When AgZnSO$_4$F [C2/c] (at the lattice parameters of NaZnSO$_4$F) is calculated with SevenNet-l3i5 (machine-learned potential) (remark: without LO-TO splitting), the ω$_{max}$(Γ) is 1042 cm⁻¹.

We ran PBEsol on TiIrCoGe [I$\bar{4}$m2] and found that its atomic volume is 13.1 Å³ per atom.

When NbCuIn2 [P4/mmm] is calculated with HSE06, the computed band gap E$_g$ is 0.00 eV.

When ordered Mg$_{0.75}$Zn$_{0.25}$O [R$\bar{3}$m] (under uniaxial strain of -0.5% in the [0001] direction) is calculated with HSE06, the computed lowest direct bandgap is 5.265 eV.

We ran HSE06 on ordered Rb$_{0.5}$K$_{0.5}$Cl [Fm$\bar{3}$m] and found that its a-axis lattice constant is 7.792 Å, its density is 2.745 g cm⁻³ and its average nearest-neighbor distance is 3.374 Å. In the lab, Rb0.5K0.5Cl (alloy, rock salt, Fm-3m) shows a density of 2.434 g/cm³ (300 K, X-ray density).

We ran PET-OMat-S (machine-learned potential) on Ca4Zn2Ni3Ru [Cm] and found that its atomic volume is 19.6 Å³ per atom.

We ran SevenNet-0 (machine-learned potential) on Mg5InSi [P4/mmm] and found that its elastic tensor component C$_{44}$ is 9.96 GPa, its Poisson's ratio (Hill) is 0.363, its polycrystalline P-wave velocity is 4.544 km/s, its polycrystalline transverse sound velocity is 2.104 km/s and its elastic Debye temperature θ$_D$ is 250.2 K.

When CaAl$_2$C$_2$ [P$\bar{3}$m1] is calculated with PET-OMAD-S (machine-learned potential) (remark: without LO-TO splitting), the ω$_{max}$(Γ) is 577 cm⁻¹.